Calculated properties

crystal	symmetry	case	method	remark	result
Cu(cyclo[CCHCHCHCH])(P(CH3)3) adsorbed on Al/Cu-terminated θ-CuAl2(101)	-	-	rev-vdW-DF2	this method missed its lab check	formation energy w.r.t. Cu(s) + CH4(g) + PH3(g) + H2(g) 6.11 eV
cristobalite-like GeSe2	I-42d	substitutional gold impurity at the germanium site	G₀W₀@r2SCAN + r2SCAN+rVV10 relaxation energies	spin-orbit coupling matters here, and is left out; less sure for a partly filled d or f shell; a charge may not be stable; not converged with the cell's size; not checked against measurements	(+/2+) CTL above the VBM 0.06 eV; (3-/2-) CTL above the VBM 2.44 eV
an extra Ca atom in hydrogenated amorphous silicon, with 10% H	-	Fermi level at mid-gap	PBEsol on r2SCAN geometries	not checked against measurements; a learned potential made the glass; no lower charge was tried	equilibrium charge state 0.00 e
monoclinic HfO2	P2_1/c	defect pair of a substitutional scandium impurity at the hafnium site and a substitutional aluminum impurity at the hafnium site, charge -1, spin 1/2, about C1 symmetry, nucleus: Sc with 7 O at 2.04 to 2.76 Å, part of the defect, 2.76 Å from the atom with the most spin	PBEsol on HSE06 geometries	transition-metal guests' couplings missed their lab check; this charge is never the stable one	scandium-45 isotropic hyperfine constant 3.42 MHz; axial anisotropic part b of the scandium-45 hyperfine tensor (A∥ = a + 2b) 2.18 MHz
ZrCp(NMe2)3 adsorbed on bare CoSi2(111), ending in a Si-Co-Si trilayer	-	not dissociated, surface concentration 0.91E14 cm-2	r2SCAN+rVV10	partly dissociated, with a bond stretched by over 18%	deformation energy of the surface 0.25 eV
beta-Ga2O3	C2/m	defect pair of a gallium vacancy defect and a substitutional titanium impurity at the gallium site, lowest formation energy configuration for each q	r2SCAN	the spin is unsure; the supercell may bias an open shell's anisotropy; not checked against measurements	minimum eigenvalue of the elastic dipole tensor P(q = +1), electron chemical potential at the VBM (positive for a defect that expands the host) -6.5 eV; intermediate principal component of the defect elastic dipole in charge state +1, Fermi energy at the valence-band maximum, positive for a defect that expands the host 0.6 eV; highest principal component of the elastic dipole tensor, P_max (charge state +1, Fermi level at the valence band maximum, positive for expansion of the host) 3.4 eV
amorphous multicomponent oxide with In, Ga and Zn cations in a mole ratio of 5:1:3	-	O atom (neighbours Ga at 1.88 Å (which has 5 O), Zn at 1.94 Å (5 O), Zn at 2.03 Å (4 O), In at 2.31 Å (6 O); 2.54 Å from the defect) at interstitial H (charge -1; as H on metal; nearest metals Zn at 1.7 Å, Zn at 1.9 Å, In at 2.3 Å, Ga at 2.4 Å and Zn at 3.1 Å)	r2SCAN ΔSCF	not checked against measurements; a learned potential made the glass; usually not the lowest form at this charge; without the cell's charged background, about 0.2 eV higher per unit of positive charge	O 1s core-level binding energy shift relative to the O average in the defect-free film -0.28 eV
ScAl	Pm-3m	Ru on Sc's site, rich limits set by the pure elements or spontaneous vacancies, ignoring other compounds	PBEsol on r2SCAN geometries	not checked against measurements; may not be converged with the cell's size	solution energy of Ru under Sc-rich conditions, relative to bulk Ru 0.60 eV; solution energy of Ru under Al-rich conditions, relative to bulk Ru -0.33 eV
bilayer of GaSe-type In2SeTe (Se-In-In-Te from the bottom) in AbbA CaaC stacking	-	stacking order: bottom → top, anions: uppercase	rev-vdW-DF2	not checked against measurements	theoretical bandgap energy 0.72 eV
zinc-blende GaP	F-43m	defect pair of a substitutional sulfur impurity at the phosphorus site and a substitutional oxygen impurity at the phosphorus site, charge +1, spin 1/2, about Cs symmetry, nucleus: P with 4 Ga at 2.35 to 2.37 Å, 2.37 Å from the atom with the most spin, mean of 2 alike	HSE06	this charge is never the stable one	atomic spin population (Voronoi partitioning) 0.082 electrons; l = 0 projected spin population in the atom's PAW sphere 0.007 electrons; l = 1 component of the spin population in the atom's PAW sphere 0.038 electrons; integrated d spin density inside the atomic PAW sphere 0.003 electrons
CH3I on a NiSi(010) surface terminated by both Ni and Si atoms (indexed with b < a < c)	-	-	rev-vdW-DF2	this method missed its lab check on binding energies	harmonic-oscillator adsorption free energy at 10 Pa, 200 °C 0.44 eV; harmonic-oscillator adsorption free energy at 10 Pa, 300 °C 0.66 eV; harmonic-oscillator adsorption free energy at 10 Pa, 400 °C 0.88 eV
2×1-reconstructed 3C-SiC(001) surface, otherwise fully H-terminated	-	reaction SiH2(g) → SiH2* (addition to dangling bonds; one Si atom bonds to the bare site) at a bare Si atom, neighbouring Si site occupied by H, cell area 1.52 nm²	r2SCAN+rVV10	not checked against measurements; a structure isn't fully relaxed	ΔE_rxn from the separated reactants to the product -2.71 eV